Calculated properties

transition-state theory on rev-vdW-DF2 with r²SCAN+rVV10's prefactor predicts that an isolated Co atom adsorbed on the bare (101̄0) facet of wurtzite ZnO (remark: the same calculation in r2SCAN+rVV10 missed its lab check on barriers; the search for paths was incomplete; a saddle lies slightly off the traced path; functionals disagree on its spin) has a site-to-site jump frequency per path along the easiest direction at 25 °C of 33000 s⁻¹, a site-to-site jump frequency per path along the easiest direction at 100 °C of 1.3e+06 s⁻¹, a site-to-site jump frequency per path along the easiest direction at 250 °C of 9.2e+07 s⁻¹ and a site-to-site jump frequency per path along the easiest direction at 400 °C of 9.6e+08 s⁻¹.

DD-PBE0 on HSE06 geometries predicts that an As monovacancy neighboring a Si-on-Ga substitution in zinc blende GaAs (charge +1, spin 1/2, about Cs symmetry, nucleus: Ga with 3 As at 2.49 to 2.59 Å, 3.73 Å from the atom with the most spin, mean of 2 alike) (remark: this charge is never the stable one; the isotropic part lacks core polarization) has an A_iso(⁶⁹Ga) of 254 MHz and a ⁶⁹Ga anisotropic hyperfine parameter b (A∥ = a + 2b) of 8.29 MHz.

r2SCAN gives interstitial Li neighboring a Mg-on-Si substitution in low quartz (SiO₂) (net spin 1 μB at charge 0 and 0 μB at charge -1) (remark: such values missed their lab check) a structural relaxation energy of the q = 0 state from the atomic positions of the q = -1 state of 0.66 eV, a Huang–Rhys factor in charge state 0, starting from the geometry of charge state -1 of 13, an effective vibrational energy ħΩ of the charge 0 state along the 0/-1 configuration coordinate of 32 meV, a structural relaxation energy of the q = -1 state from the atomic positions of the q = 0 state of 0.76 eV, a Huang–Rhys factor in charge state -1, starting from the geometry of charge state 0 of 15 and an effective vibrational energy ħΩ of the charge -1 state along the 0/-1 configuration coordinate of 34 meV.

PBEsol on HSE06 geometries predicts that a Sc-on-Zr substitution neighboring a N-on-O substitution in m-ZrO₂ (charge +1, spin 1/2, on the O site with 3 Zr at a mean 2.09 Å, about C1 symmetry, nucleus: O with 1 N at 1.38 Å, 1 Sc at 2.27 Å and 2 Zr at 2.28 Å, 1.38 Å from the atom with the most spin) has an isotropic hyperfine interaction with the oxygen-17 nucleus of -5.40 MHz, an anisotropic ¹⁷O hyperfine coupling constant b (A∥ = a + 2b) of -23.1 MHz, a ¹⁷O NQCC of -10.6 MHz and an atomic spin population (Voronoi partitioning) of 0.136 electrons.

transition-state theory on r²SCAN+rVV10 gives the reaction Si-H* + BEt3 → Si-BEt2* + C2H6 (ligand exchange on a hydrogen-ended surface) on Si(100)-(2×1), with one H on each dimer atom (1.18 nm² cell) (remark: not checked against measurements) a log10 k for the surface reaction of the adsorbed reactant (k in s⁻¹, 100 °C) of -0.5, a log10 k for the surface reaction of the adsorbed reactant (k in s⁻¹, 200 °C) of 2.2, a log10 k for the surface reaction of the adsorbed reactant (k in s⁻¹, 300 °C) of 4.0 and a log10 k for the surface reaction of the adsorbed reactant (k in s⁻¹, 400 °C) of 5.2.

r²SCAN+rVV10 predicts that the •Ga≡N3 defect near the interface of SiO₂ on polar-face Al₀.₂₅Ga₀.₇₅N (0.6 Å into the Al0.25Ga0.75N from interface 1, the metal face, (0001), of Al0.25Ga0.75N against SiO2, total charge 0, reaction: among the atoms of Ga• + HF, a step that breaks F-H and forms Al-F and O-H) (remark: one path at one site in one model; a more direct path may be much lower; an end point may not be fully relaxed; a doubtful saddle; no saddle lies above both ends; the climb out of an intermediate well exceeds this barrier; more than one step, with one saddle converged; not checked against measurements) has a barrier for the forward reaction of 0.00 eV.

HISS predicts that a Si dangling bond (backed by two Si and one Ge, a centre of the Pb family) with N in place of the Si near the interface of SiO2 on Si0.5Ge0.5(001) strained to Si (0.9 Å into the Si0.5Ge0.5 from interface 1) (remark: one site in one model; one charge is only metastable; the same calculation in HSE06 missed its lab check) has a (0/-1) charge transition level above the VBM of Si₀.₅Ge₀.₅ of 1.59 eV, a (0/-2) charge transition level above the VBM of Si₀.₅Ge₀.₅ of 1.47 eV and a (-1/-2) charge transition level above the VBM of Si₀.₅Ge₀.₅ of 1.35 eV.

HSE06-D3(BJ)//r²SCAN+rVV10 gives the reaction O-H* + SiH3(NiPr2) → O-SiH3* + HNiPr2 (first ligand exchange) on GaN(0001), with OH on three in four of the top Ga atoms and H2O on the rest (1.05 nm² cell) (remark: r2SCAN+rVV10 missed its lab check on barriers; other bonds change too; the polar slab has an unscreened field) an E_a,fwd, largest local-minimum-to-saddle rise of 0.26 eV, a relative energy of the transition state (zero = separated reactants) of -0.32 eV, an energy barrier of the reverse surface reaction, from adsorbed products of 0.76 eV and an overall energy barrier including desorption (largest rise from any state to a later one) of 0.44 eV.

LAK on r²SCAN geometries gives 3C-SiC (F-43m) with Se on 6.25% of the C sites (3.0×10²¹ cm⁻³) (periodic array of neutral dopants, at the undoped r2SCAN lattice, no spin-orbit coupling) (remark: not checked against measurements) a change in energy on doping of the lowest level arising from the conduction band edge splitting of -1.502 eV, a Bloch spectral weight of the lowest-lying level of the split CB edge of 32 %, a shift of the second-lowest split CBM level upon doping of 0.059 eV and a spectral weight of the first excited sublevel of the split conduction band minimum (CBM) of 66 %.

r²SCAN with HSE06 band edges predicts that B on O's site in α-Al2O3 (space group R-3c) (in the growth that favours it most, with chemical potentials relative to the elements of -0.09 eV for B and -5.51 eV for O) (remark: an unsure finite-size correction; not checked against measurements) has an E_f(q = +4, E_F = E_VBM) of -9.17 eV.

HISS predicts that a Si vacancy with added H near the interface of pseudomorphic Si0.75Ge0.25 on Si(001) (3.4 Å into the Si0.75Ge0.25 from interface 1) (remark: one site in one model; the same calculation in HSE06 missed its lab check) has a (+1/0) charge transition level above the VBM of Si₀.₇₅Ge₀.₂₅ of 0.01 eV and a (0/-1) charge transition level above the VBM of Si₀.₇₅Ge₀.₂₅ of 0.73 eV.

r²SCAN+rVV10 gives a single zirconium adatom on the clean (001) face of tetragonal W₂N isostructural with β-Mo₂N (remark: this method missed its lab check on metal adatoms; the slab's magnetism may be an artefact; the surface is metastable, as it has a lower form) an adsorption energy referenced to the isolated gas-phase atom (negative if bound) of -6.043 eV.

RPBE//rev-vdW-DF2 predicts that CH₃CH(CH₃)C(CH₃)CH₃* → CH₃C(CH₃)C(CH₃)CH₃* + H* on Al/Ru-terminated RuAl(110) has an E_a from the adsorbed reactant of 0.03 eV.

PBEsol on r²SCAN geometries gives one impact of a neutral 5 eV H atom on bare amorphous InGaZnO4 (incident along the normal, aimed at a point 0.1 Å from the highest In atom, on a line that passes 1.69 Å from O at the top and 0.10 Å from In 1.2 Å below the top, slab at 0 K, at the moment of the greatest force on the projectile) (remark: not checked against measurements; one trajectory, not a mean; a learned potential made the glass) a potential energy U, with U = 0 for the slab at rest and the projectile infinitely far away of 4.63 eV.

CCSD(T)//ωB97X-D3(BJ) gives the gas-phase ion-pair formation e⁻ + Si(OH)(OEt)2 → Si(OEt)2⁺ + OH⁻ + e⁻ (remark: not checked against measurements) a 0 K thermochemical threshold energy of 9.97 eV.

PBEsol predicts that the band of the C-C stretch of CH bonded to two C and Ru (mixed with the bend of CH bonded to two C and Ru; the higher in wavenumber of 2 such; 2 modes per cell) at the reacting site after the step O-H* + RuCp2 → O-Ru(C5H5)* + CpH on (1̄11) facet of monoclinic HfO₂ hydroxylated to 2.3 terminal and 2.3 bridging OH sites per nm² (1.3 nm² cell) (remark: such values missed their lab check in r2SCAN+rVV10; the product may have lower forms) has an intensity-weighted mean harmonic frequency of 1353 cm-1.

r²SCAN+rVV10//rev-vdW-DF2 predicts that CHC* → CH* + C* on Ir(100) (remark: not checked against measurements) has a reaction energy with each species adsorbed separately of -0.71 eV.

HSE06 predicts that a Mg monovacancy neighboring a F-on-O substitution in periclase (MgO) (charge +1, spin 1, about Cs symmetry, nucleus: O with 6 Mg at 2.06 to 2.14 Å, 2.94 Å from the atom with the most spin, mean of 3 alike) (remark: HSE06, which gave the structure, may spread the hole too far) has an isotropic hyperfine interaction with the oxygen-17 nucleus of -1.02 MHz, an anisotropic ¹⁷O hyperfine coupling constant b (A∥ = a + 2b) of -2.61 MHz, a ¹⁷O NQCC of -0.73 MHz, an EFG asymmetry parameter η of 0.54, an atomic spin population (Voronoi partitioning) of 0.029 electrons and an integrated s spin density inside the atomic PAW sphere of 0.001 electrons.

RPBE on rescaled r²SCAN geometries predicts that the Ag_Mo-O_i pair in Mo (space group Im3̄m) (108-site supercell, 2.61 Å apart, sharing 2 host neighbours, O beside 5 Mo) (remark: not checked against measurements; the interaction reaches far, so further shells and periodic images may matter) has a binding energy E_b (positive values indicate an attractive interaction) of 0.602 eV.

harmonic transition-state theory on r²SCAN+rVV10//rev-vdW-DF2 gives SiHCl₃* dissociation into SiCl₃* and H* on the Si-terminated (112) surface of tetragonal MoSi₂ with 6.5 preadsorbed Br atoms per nm² (1.24 nm² cell) (remark: the same calculation in rev-vdW-DF2 missed its lab check on clean surfaces' barriers; the surface itself rearranges; the layer rearranges into a lower form than its reference; the layer has a lower arrangement that the search missed; counts from the reactant's rearranged layer; the top may be too high, as its layer is in a higher form than the reactant's; may be too fast, as any rise to the separated fragments isn't counted) a log10 k_fwd (s⁻¹) at 200 °C of -3.5, a log10 k_fwd (s⁻¹) at 300 °C of -0.8 and a log10 k_fwd (s⁻¹) at 400 °C of 1.1.

r²SCAN+rVV10 on rev-vdW-DF2 geometries gives an ordered monolayer of the carboxylic acid C8H8O2 (R-COOH → RCOO* + ½ H2, R = benzyl) on bare (0001)-oriented cobalt surface (3.81 molecules per nm², 2 per cell) (remark: not checked against measurements; uncertain by about 0.2 μB) a spin moment change Δm_s of the FM slab on coating of 0.4 μB per molecule.

optB88-vdW on rev-vdW-DF2 geometries predicts that an ordered monolayer of the phosphonic acid C11H26NO3P (R-PO(OH)2 → RPO3H* + ½ H2, R = 11-aminoundecyl) on bare (111)-oriented aluminum surface (3.63 molecules per nm², 1 per cell) (remark: not checked against measurements; a thicker slab binds a little more weakly) has an average reaction energy per adsorbate (uncoated surface and gas as reference, negative = favourable) of -4.00 eV.

r²SCAN+rVV10 predicts that the reaction Si-O + H2 → Si-H + H-O of one molecule with one Si-O bond in amorphous MgSiO3 (at one 1.65 Å bond picked for a low transition state, with the attacked Si bonded to 4 O, and the leaving O to 1 Si and 2 Mg at angles of 93° and 113° to the bond) (remark: a learned potential made the glass; other bonds change too; the highest of 2 saddles; rough, as the saddle's unstable mode wasn't resolved) has a ZPE(TS) − ZPE(free gas) − ZPE(empty glass) of 0.23 eV.

DD-RSH-CAM gives a H-on-F substitution in orthorhombic YF₃ (space group Pnma) (on the 8d site with 3 Y + 8 F neighbours at a mean 2.55 Å) (remark: a further charge may be stable; the carriers may be the host's own; a charge may not be stable) a lower end of the stable charge-state range of -4 e.

r2SCAN gives an In atom (bonded to 6 O; 3.21 Å from the defect) at interstitial H (charge -1; as a hydroxyl; nearest metals Zn at 2.3 Å, In at 2.4 Å, In at 2.5 Å, In at 3.0 Å and In at 3.2 Å) in amorphous In-Ga-Zn-O (In:Ga:Zn = 3:1:1) (remark: such values missed their lab check, which had only other elements; a learned potential made the glass; it may ionize in a larger cell; metals trap two of the electrons, and in HSE06 such forms are almost never as stable as charge +1) a nuclear quadrupole interaction constant C_Q(¹¹⁵In) of 261 MHz and an EFG asymmetry parameter η of 0.26.

HSE06 predicts that W on Ga's site near the interface of amorphous Al2O3 on β-Ga2O3(-201) (2.3 Å into the β-Ga2O3 from interface 1) (remark: one site in one model) has an E(+3/+2) − E_V(β-Ga₂O₃) of 2.55 eV, an E(+2/+1) − E_V(β-Ga₂O₃) of 3.23 eV and an E(+1/0) − E_V(β-Ga₂O₃) of 4.07 eV.

RPBE on rescaled r²SCAN geometries predicts that a free-standing (110) slab, 0.29 nm thick, of Ta₂Si (space group I4/mcm) (3 atomic layers, both faces Ta-terminated and cut 0.75 Å above the next Si layer, 300 K, current along [1-1-1]) (remark: not checked against measurements; the relaxation wasn't fully converged; functionals differ widely on its moments; another spin state competes) has a ballistic electrical conductance per unit transverse length of 4.15 G₀/nm, an area-normalized ballistic conductance of 1.09 ×10¹⁵ S/m², a ballistic conductance per unit area relative to bulk of 2.47, a σ/σ_bulk (same constant τ) of 2.57 and a majority-spin ballistic conductance fraction G_maj/(G_maj + G_min) of 42 %.

rev-vdW-DF2 gives the band of the rock of CH3 bonded to Al and Ru (the higher in wavenumber of 2 such; one mode per cell) at the reacting site after the step AlMe3 → AlMe2* + Me* on bare Ru(0001) (1.0 nm² cell) (remark: not checked against measurements; the product may have lower forms) an IR intensity per cell with the field normal to the surface of 0.0 km/mol.

HSE06 gives a Zn-on-Si substitution in beta-SiC (3C polytype, charge +1, spin 3/2, about Td symmetry) (remark: such values missed their lab check; not corrected for spin contamination; values under 150 MHz may be the supercell's) a spin-spin contribution to the zero-field splitting D of 0.00 MHz and an absolute value of the rhombic ZFS parameter E (spin-spin part) of 0.00 MHz.

rev-vdW-DF2 predicts that the band of the W-C stretch of CH bonded to two C and W (mixed with the skeletal bend at CH bonded to two C and two W; skeletal bend at CH bonded to two C and W; the lower in wavenumber of 2 such; one mode per cell) at the reacting site after the step aniline → NHPh* + H* (aniline dissociates at a bond to H) on W(110) with no preadsorbed species (1.1 nm² cell) (remark: such values missed their lab check in r2SCAN+rVV10; the product may have lower forms) has an ω_harm of 464 cm-1.

ωB97M-V/C-PCM//B3LYP-D4 predicts that H₃PO₄-promoted aqueous hydrolysis of the Si–H bond in a Si(SiH₃)F₂-H cluster representing silicon (3 further explicit waters, etchant at 1 mol/L, associative path) (remark: this method missed its lab check; the change with temperature is unreliable) has a decadic logarithm of the Eyring–Polanyi rate per bond in s⁻¹ at 80 °C with etchant at 1 mol dm⁻³ of 0.7 and a decadic logarithm of the Eyring–Polanyi rate per bond in s⁻¹ at 160 °C with etchant at 1 mol dm⁻³ of 1.3.

r2SCAN gives a free-standing 0.94 nm diameter [111] nanowire of OsSi (space group Pm-3m) (28 atoms per repeat, as Os14Si14) an average change in bond distances from the unrelaxed bulk cut to the optimized geometry of -1.5 % and a greatest width of the nanowire between atomic centres of 8.5 Å.